DFT results

cubic TmMgS$_2$ (311) (space group Fd-3m, No. 227) by r2SCAN meta-GGA → surface energy 0.7 J/m2
rhombohedral Nb$_3$Mo$_2$B$_{12}$ (01-15) (space group R-3m, No. 166) by r2SCAN meta-GGA → surface energy 2.3 J/m2
SiB2C4SOClF27 (space group P1), (110) surface by r²SCAN+D4 → surface energy 0.1 J/m2
triclinic Be$_2$BCON$_3$ (001) (space group P1, No. 1) by r²SCAN+rVV10 → surface energy 0.2 J/m2
rhombohedral MnNi$_4$Al$_2$Si (11-20) (space group R-3m, No. 166) by r2SCAN meta-GGA → surface energy 1.6 J/m2
MgBeH4 (space group I41/amd), (310) surface by r²SCAN+rVV10 → surface energy 0.5 J/m2
SrRhO3 (space group Pnma), (210) surface by r2SCAN meta-GGA → surface energy 1.3 J/m2
tetragonal ZnSb$_2$ (105) (space group I4$_1$/amd, No. 141) by r2SCAN meta-GGA → surface energy 0.5 J/m2
SrZrTeO6 (space group P312), (11-22) surface by r2SCAN meta-GGA → surface energy 1.0 J/m2
TlAuS (space group Cmcm), (010) surface by r2SCAN meta-GGA → surface energy 0.2 J/m2
tetragonal MgZnSb$_4$ (001) (space group P4$_1$, No. 76) by r2SCAN meta-GGA → surface energy 0.3 J/m2
orthorhombic MgCdSb$_4$ (100) (space group F222, No. 22) by r²SCAN+rVV10 → surface energy 0.5 J/m2